DFT results

Cl-terminated Si<sub>0.5</sub>Ge<sub>0.5</sub>(100)-(2×1) (one Cl per dimer atom), recoil ejection of GeCl from the surface, kick 25° from the outward normal at a random open azimuth to the group GeCl as a whole, which has 2 Ge-Ge and 1 Ge-Si bonds to the surface and whose Ge lies 2.05 Å below the highest atom, 1.22 nm² cell at 0 K, one trajectory after a recoil of 7.157 eV by r2SCAN molecular dynamics -> rise of the GeCl (at 17.99 fs) 0.570 Å, rise of the GeCl (at 34.51 fs) 1.02 Å, rise of the GeCl (at 57.57 fs) 1.53 Å, rise of the GeCl (at 85.19 fs) 2.04 Å, rise of the GeCl (at 113.01 fs) 2.51 Å, rise of the GeCl (at 148.78 fs) 3.04 Å